First-principles data

Crystal, Symmetry, System, Method, Result, experiment
trigonal Ge1 Mg3 N6 Si2, P31m, -, MACE-MPA-0 (machine-learned potential), shear modulus (Hill average) 44.90 GPa; Young's modulus (Hill average) 120.7 GPa; elastic constant C11 209.9 GPa; elastic constant C12 80.40 GPa; elastic constant C13 71.21 GPa; elastic constant C33 301.4 GPa, -
rhombohedral tantalum tungsten vanadium carbide Ta₃WVC₅, R3m, -, PET-OMat-S (machine-learned potential), shear modulus (Hill average) 176.0 GPa; Young's modulus (Hill average) 445.9 GPa; elastic constant C11 536.3 GPa; elastic constant C12 195.8 GPa; elastic constant C13 221.6 GPa; elastic constant C33 521.8 GPa, -
ZnSnO3, R32, -, rigid-ion Morse (force field), shear modulus (Hill average) 75.57 GPa; Young's modulus (Hill average) 195.8 GPa; elastic constant C11 268.6 GPa; elastic constant C12 112.8 GPa; elastic constant C13 97.60 GPa; elastic constant C33 285.7 GPa, -
cubic ScN (scandium nitride), F4̄3m, at the lattice parameters of InN, PET-OMAD-S (machine-learned potential), shear modulus (Hill average) 50.55 GPa; Young's modulus (Hill average) 129.8 GPa; elastic constant C11 145.2 GPa; elastic constant C12 77.12 GPa; elastic constant C44 65.89 GPa, -
wurtzite gallium nitride, P6₃mc, -, LDA, shear modulus (Hill average) 111.5 GPa; Young's modulus (Hill average) 281.7 GPa; elastic constant C11 360.4 GPa; elastic constant C12 135.4 GPa; elastic constant C13 98.62 GPa, "shear modulus 121 GPa (hexagonal, Voigt average of measured single-crystal stiffnesses), Young's modulus 295 GPa (nanoindentation), C11 390 GPa (wurtzite, single crystal, bulk), C12 145 GPa (wurtzite, single crystal, bulk), C13 106 GPa (wurtzite, single crystal, bulk)"
hexagonal strontium copper nitride SrCuN, P6₃/mmc, -, MACE-MPA-0 (machine-learned potential), shear modulus (Hill average) 39.91 GPa; Young's modulus (Hill average) 102.5 GPa; elastic constant C11 137.8 GPa; elastic constant C12 75.28 GPa; elastic constant C13 38.10 GPa; elastic constant C33 137.8 GPa, -
BaCaZr2O6, Pmm2, -, MACE-MPA-0 (machine-learned potential), shear modulus (Hill average) 58.06 GPa; Young's modulus (Hill average) 151.4 GPa; Poisson's ratio (Hill average) 0.304; longitudinal speed of sound in a polycrystal 6.425 km/s; transverse speed of sound in a polycrystal 3.408 km/s; elastic Debye temperature 458.3 K, -
Al2AsSb, P3m1, -, PBE, shear modulus (Hill average) 32.16 GPa; Young's modulus (Hill average) 81.00 GPa; elastic constant C11 102.5 GPa; elastic constant C12 36.44 GPa; elastic constant C13 26.63 GPa, -